Simulation summary

r2SCAN+rVV10 run on initially clean GaAs(110) after adsorption of 3.0 Cl atoms per nm², reaction Cl(g) → Cl(surface), 1.35 nm² cell (remark: this method missed its lab check on metals; a rebuilt layer, which a real surface needn't reach) finished: mean reaction energy (from zero up to this coverage) = -3.14 eV
RPBE//r2SCAN+rVV10 run on H/Ir(111) with 23.6 H atoms nm⁻² adsorbed on the originally clean surface, reaction H(g) → H(surface), 0.76 nm² cell (remark: r2SCAN+rVV10 missed its lab check) finished: mean reaction energy (from zero up to this coverage) = -2.44 eV
rev-vdW-DF2//r2SCAN+rVV10 run on N/Cu(100) with 11.8 N atoms nm⁻² adsorbed on the originally clean surface, reaction NH3(g) → N(surface) + 3/2 H2(g), 1.01 nm² cell (remark: r2SCAN+rVV10 missed its lab check; the slab may be too thin) finished: mean reaction energy (from zero up to this coverage) = 1.68 eV
r2SCAN+rVV10 run on initially bare Al(111), after adsorbing 3.6 S per nm², reaction H2S(g) → S(surface) + H2(g), 0.83 nm² cell (remark: this method missed its lab check) finished: mean reaction energy (from zero up to this coverage) = -1.94 eV
r2SCAN+rVV10 run on H-terminated Si0.5Ge0.5(100)-(2×1) (one H per dimer atom) after adsorption of 1.6 O atoms/nm², reaction O(g) → O(surface), 1.23 nm² cell (remark: this method missed its lab check on metals; a rebuilt layer, which a real surface needn't reach; one random arrangement of the alloy) finished: mean reaction energy (from zero up to this coverage) = -6.52 eV
rev-vdW-DF2//r2SCAN+rVV10 run on initially bare Si(100), with buckled dimers (p(2×2)), after adsorbing 13.5 Br per nm², reaction HBr(g) → Br(surface) + 1/2 H2(g), 1.18 nm² cell (remark: r2SCAN+rVV10 missed its lab check on metals; a rebuilt layer, which a real surface needn't reach) finished: mean reaction energy (from zero up to this coverage) = -1.15 eV
RPBE//r2SCAN+rVV10 run on initially clean diamond(100)-(2×1) with symmetric dimers after adsorption of 15.8 O atoms per nm², reaction H2O(g) → O(surface) + H2(g), 1.01 nm² cell (remark: r2SCAN+rVV10 missed its lab check on metals; a rebuilt layer, which a real surface needn't reach; r2SCAN+rVV10's magnetism here may be an artefact) finished: mean reaction energy (from zero up to this coverage) = -0.17 eV
rev-vdW-DF2//r2SCAN+rVV10 run on SiO2(101) (α-cristobalite, starting termination 4.9 F/nm², then O → 2 F at 0.6 sites/nm²), reaction O(surface) + F2(g) → 2 F(surface) + 1/2 O2(g), 1.63 nm² cell (remark: not checked against measurements) finished: mean reaction energy (from zero up to this coverage) = -3.71 eV
RPBE//r2SCAN+rVV10 run on initially bare amorphous Al2O3, after replacing 2.7 O per nm² by 2 F each, reaction O(surface) + 2 HF(g) → 2 F(surface) + H2O(g), 1.11 nm² cell (remark: not checked against measurements; a rebuilt layer, which a real surface needn't reach; one patch of a glass that a learned potential made; the slab may be too thin) finished: mean reaction energy (from zero up to this coverage) = -2.16 eV, mean reaction energy (from 0.9 per nm² up to this coverage) = -2.03 eV
rev-vdW-DF2//r2SCAN+rVV10 run on AlN(10-10), with one F on each top Al and one H on each top N, after adsorbing 4.3 HF per nm², reaction HF(g) → HF(surface, split or whole), 0.93 nm² cell (remark: not checked against measurements; a rebuilt layer, which a real surface needn't reach) finished: mean reaction energy (from zero up to this coverage) = -1.01 eV, mean reaction energy (from 2.2 per nm² up to this coverage) = -1.10 eV
rev-vdW-DF2//r2SCAN+rVV10 run on OH-covered bixbyite-type In2O3(111) with 3.4 nm⁻² bridge-bonded OH, after one-for-one Br-for-OH exchange of 0.6 OH nm⁻², reaction OH(surface) + 1/2 Br2(g) → Br(surface) + 1/2 O2(g) + 1/2 H2(g), 1.78 nm² cell (remark: not checked against measurements) finished: mean reaction energy (from zero up to this coverage) = 0.82 eV
rev-vdW-DF2//r2SCAN+rVV10 run on Ge(100) slab with O surface coverage of 1.6 atoms per square nanometre, built from the bare p(2×2) surface with buckled dimers, reaction 1/2 O2(g) → O(surface), 1.28 nm² cell (remark: r2SCAN+rVV10 missed its lab check on metals; a rebuilt layer, which a real surface needn't reach) finished: mean reaction energy (from zero up to this coverage) = -2.44 eV, mean reaction energy (from 0.8 per nm² up to this coverage) = -2.43 eV